Computed values

Crystal  Symmetry  System  Functional  Remark  Result
wurtzite gallium(III) nitride  #186  S_{N}-Hᵢ pair, N↑ − N↓ equivalent to 1 μB at q = +1 and 0 μB at q = 0, higher-lying local minimum at q = +1  DFT-HSE06  one charge is never the lowest (negative U); the pair isn't bound at some charges  configuration coordinate displacement ΔQ for the +1/0 transition 1.85 amu^½ Å; largest atomic displacement between the +1 and 0 charge states 0.23 Å
wurtzite AlN  P63mc  Si on Al's site next to a vacancy of Al, net spin 2 μB at charge 0 and 1 μB at charge -1  HISS  -  configuration coordinate displacement ΔQ for the 0/-1 transition 1.24 amu^½ Å; largest atomic displacement between the 0 and -1 charge states 0.12 Å
3C-silicon carbide  -  Siᵢ center, overall spin moment 0 μB when the defect charge is +4, 1 μB when it is +3  HISS  -  configuration coordinate displacement ΔQ for the +4/+3 transition 0.35 amu^½ Å; largest atomic displacement between the +4 and +3 charge states 0.02 Å
diamond cubic silicon  #227  Ge_{Si}-Pt_{Si} pair, overall spin moment 0 μB when the defect charge is +2, 1 μB when it is +1  DFT-HSE06  the pair isn't bound at some charges  configuration coordinate displacement ΔQ for the +2/+1 transition 2.31 amu^½ Å; largest atomic displacement between the +2 and +1 charge states 0.11 Å
monoclinic ZrO2  P21/c  Ir on Zr's site, net spin 1 μB at charge 0 and 0 μB at charge -1  DFT-HSE06  -  configuration coordinate displacement ΔQ for the 0/-1 transition 1.51 amu^½ Å; largest atomic displacement between the 0 and -1 charge states 0.10 Å
cubic indium(III) oxide  -  v_{In}-v_{O} pair, indium site having 6 oxygen neighbours, mean distance 2.19 Å, excess of spin-up over spin-down worth 1 μB at charge +2 and 0 μB at charge +1  DFT-r2SCAN  one charge is never the lowest (negative U)  configuration coordinate displacement ΔQ for the +2/+1 transition 3.33 amu^½ Å; largest atomic displacement between the +2 and +1 charge states 0.13 Å
α-quartz silicon dioxide  -  F_{O}-v_{O} pair, N↑ − N↓ equivalent to 1 μB at q = 0 and 0 μB at q = -1, higher-lying local minimum at q = -1  DFT-HSE06  -  configuration coordinate displacement ΔQ for the 0/-1 transition 2.92 amu^½ Å; largest atomic displacement between the 0 and -1 charge states 0.36 Å
a Si vacancy near the interface of HfO2/SiO2 on Si(110)  -  2.8 Å into the Si from interface 1, the upper (110) face of Si against SiO2, at a site bonded to 4 Si  DFT-HSE06  one site in one model; one charge is only metastable; includes a wider rearrangement of the stack; not converged with the cell's size; this method missed its lab check; includes rebonding  configuration coordinate displacement ΔQ for the +2/0 transition 16.9 amu^½ Å
HZO  #7  Sr_{Hf} center, overall spin moment 1 μB when the defect charge is -1, 0 μB when it is -2  DD-r2SCAN  one charge is never the lowest (negative U)  configuration coordinate displacement ΔQ for the -1/-2 transition 3.23 amu^½ Å; largest atomic displacement between the -1 and -2 charge states 0.29 Å
rutile TiO2  P42/mnm  Ga on Ti's site, net spin 2 μB at charge +1 and 1 μB at charge 0  DFT-HSE06  depends on the cell's size  configuration coordinate displacement ΔQ for the +1/0 transition 3.36 amu^½ Å; largest atomic displacement between the +1 and 0 charge states 0.24 Å
diamond (carbon)  -  Be_{C}-O_{C} pair, overall spin moment 1 μB when the defect charge is -1, 0 μB when it is -2  DFT-r2SCAN  -  configuration coordinate displacement ΔQ for the -1/-2 transition 0.57 amu^½ Å; largest atomic displacement between the -1 and -2 charge states 0.13 Å
O vacancy defect near the polar-face SiO₂/4H-SiC interface, model no. 3  -  in a-SiO₂ 2.7 Å from interface 1, the Si-face 4H-SiC(0001)/a-SiO₂ interface, site bound to 2 Si  DFT-HSE06  one site in one model; this method missed its lab check; includes rebonding  configuration coordinate displacement ΔQ for the +2/0 transition 10.6 amu^½ Å